* perovskite SrHfO3 supercell of 8 formula units with 1 Hf replaced by Zn and another 2 by Ta, stress-free P-1 structure, most stable ordering found, pseudocubic frame with a ≤ b ≤ c: PBEsol on r²SCAN+rVV10 geometries (remark: not checked against measurements) mean Z*_aa(Ta) 6.92 e, site-averaged b-axis Born effective charge of tantalum 6.61 e, average Born effective charge of Ta along the c axis 6.61 e, mean Z*_aa(Hf) 5.79 e, site-averaged b-axis Born effective charge of hafnium 5.81 e, average Born effective charge of Hf along the c axis 5.80 e